Simulation summary

r²SCAN + spin-orbit coupling run on CdAl₄Sb₄S (space group No. 160), conduction electrons (remark: The undoped crystal's own electrons and holes change the coefficient by 10 μV/K or more up to 10¹⁸ per cm³ at 900 K, and the second set's often at heavier doping and lower temperature too. Those values hang on the gap, and on giving electrons and holes the same relaxation time. r2SCAN usually makes a gap too narrow. HSE06 gives these bands a gap of 1.14 eV) finished: Seebeck coefficient at 600 K (doping 1e+18 per cm³) = -381 μV/K, Seebeck coefficient at 600 K (doping 1e+19 per cm³) = -195 μV/K, Seebeck coefficient at 600 K (doping 1e+20 per cm³) = -70 μV/K
HSE06 + spin-orbit coupling run on SnTaF₇ (space group No. 11), conduction electrons finished: Seebeck coefficient at 600 K (doping 1e+18 per cm³) = -755 μV/K, Seebeck coefficient at 600 K (doping 1e+19 per cm³) = -557 μV/K, Seebeck coefficient at 600 K (doping 1e+20 per cm³) = -360 μV/K, Seebeck coefficient at 600 K (doping 1e+21 per cm³) = -174 μV/K
r²SCAN + spin-orbit coupling run on Ge₅Si₁₁ (space group No. 1), p-type transport (remark: The undoped crystal's own electrons and holes change the coefficient by 10 μV/K or more up to 10¹⁹ per cm³ at 900 K, and the second set's often at heavier doping and lower temperature too. Those values hang on the gap, and on giving electrons and holes the same relaxation time. r2SCAN usually makes a gap too narrow. HSE06 gives these bands a gap of 1.03 eV) finished: Seebeck coefficient at 600 K (doping 1e+18 per cm³) = 571 μV/K, Seebeck coefficient at 600 K (doping 1e+19 per cm³) = 384 μV/K, Seebeck coefficient at 600 K (doping 1e+20 per cm³) = 201 μV/K, Seebeck coefficient at 600 K (doping 1e+21 per cm³) = 55 μV/K
HSE06 + spin-orbit coupling run on CdGa₂SnAs₄ (space group No. 121), p-type transport finished: Seebeck coefficient at 600 K (doping 1e+18 per cm³) = 531 μV/K, Seebeck coefficient at 600 K (doping 1e+19 per cm³) = 343 μV/K, Seebeck coefficient at 600 K (doping 1e+20 per cm³) = 178 μV/K, Seebeck coefficient at 600 K (doping 1e+21 per cm³) = 75 μV/K